First-principles data

r²SCAN ΔSCF on r²SCAN+rVV10 geometries run on OH-terminated m-ZrO2(-111) (4.5 bridging OH nm⁻²), surface Zr atom (bonded to 6 O, and to F of the adsorbate; 1.6 Å below the adsorbate-free surface's top heavy atom) beside intact adsorbed SF6, at a coverage of 0.75/nm² (remark: its lab check passed, but had no case like this; less sure for a transition metal in a compound) finished: ΔEB(Zr 3d5/2) relative to the substrate line = -0.21 eV, initial-state contribution to the Zr 3d5/2 core-level shift relative to the substrate peak = -0.32 eV, ΔBE_final(Zr 3d5/2) vs. substrate peak = 0.11 eV